RaF₂(110) slab (No. 225), 11.2 Å film
functional: HSE06 hybrid DFT
calculated direct band gap: 6.863 eV

CdPo (F-43m), (110) surface, 9.5 Å film
functional: N12-SX
calculated direct band gap: 1.354 eV

K₂PtH₄(100) slab (No. 136), 5.6 Å film
functional: TM
calculated direct band gap: 3.187 eV

RbC (Pnma), (010) surface, 7.0 Å film
functional: HISS+SOC
calculated direct band gap: 3.525 eV